## MgNi3S4 (P-43m)
r2SCAN results
remark: without LO-TO splitting
highest phonon wavenumber at q = 0 (without LO–TO splitting): 465 1/cm

## Cu2CdGeS2Se2 (Fmm2)
SevenNet-l3i5 (machine-learned potential) results
remark: without LO-TO splitting
highest phonon wavenumber at q = 0 (without LO–TO splitting): 307 1/cm

## C2Si3 (Cm)
r2SCAN results
remark: without LO-TO splitting
highest phonon wavenumber at q = 0 (without LO–TO splitting): 990 1/cm

## AgCd2InS4 (I-42m), at 6 GPa
PBE0 results
remark: without LO-TO splitting
highest phonon wavenumber at q = 0 (without LO–TO splitting): 350 1/cm

## B2NP (I-42d), at 6 GPa
PBEsol results
remark: without LO-TO splitting
highest phonon wavenumber at q = 0 (without LO–TO splitting): 947 1/cm

## Sc2AsSe (P4/mmm)
MACE-MPA-0 (machine-learned potential) results
remark: without LO-TO splitting
highest phonon wavenumber at q = 0 (without LO–TO splitting): 231 1/cm

## InB3N4 (P-43m), at 3 GPa
r2SCAN results
remark: without LO-TO splitting
highest phonon wavenumber at q = 0 (without LO–TO splitting): 1027 1/cm

## IrIn6 (P4/mmm)
r2SCAN results
remark: without LO-TO splitting
highest phonon wavenumber at q = 0 (without LO–TO splitting): 158 1/cm

## CsRhSe2 (R-3m)
PBEsol results
remark: without LO-TO splitting
highest phonon wavenumber at q = 0 (without LO–TO splitting): 233 1/cm

## CuCd2InSe4 (Cm), +2% biaxial strain in the (010) plane, other dimensions held
r2SCAN results
remark: without LO-TO splitting
highest phonon wavenumber at q = 0 (without LO–TO splitting): 195 1/cm

## Ca2SrHf2O7 (I4/mmm)
r2SCAN results
remark: without LO-TO splitting
highest phonon wavenumber at q = 0 (without LO–TO splitting): 761 1/cm

## Ta5Fe (P4/mmm), -2.4% biaxial strain in the (100) plane
PBEsol results
remark: without LO-TO splitting
highest phonon wavenumber at q = 0 (without LO–TO splitting): 237 1/cm

## Fe2In3 (P-3m1)
PBEsol results
remark: without LO-TO splitting
highest phonon wavenumber at q = 0 (without LO–TO splitting): 244 1/cm

## CdZn2In2O6 (R3m)
SevenNet-0 (machine-learned potential) results
remark: without LO-TO splitting
highest phonon wavenumber at q = 0 (without LO–TO splitting): 613 1/cm

## TiTa7 (P4/mmm), on the lattice of TiMo7
SevenNet-l3i5 (machine-learned potential) results
remark: without LO-TO splitting
highest phonon wavenumber at q = 0 (without LO–TO splitting): 240 1/cm

## Cd5HgZn2S8 (P3m1)
Stillinger-Weber (force field) results
remark: without LO-TO splitting
highest phonon wavenumber at q = 0 (without LO–TO splitting): 443 1/cm